Simulation summary

r2SCAN+U gives NH<sub>4</sub>Cu(HSeO<sub>3</sub>)<sub>2</sub>Cl [Pnma] a calculated min. direct gap of 2.45 eV.
hybrid DFT (HSE06) gives RbHTe [Amm2] a calculated min. direct gap of 1.66 eV, a calculated band gap with SOC of 0.92 eV and a calculated smallest direct gap including spin–orbit coupling (SOC) of 1.45 eV.